Calculations on Y7Sc3Ge6 (P-62m) with DFT (PBE) yield a magnetic moment per atom of 0.00 μB per atom.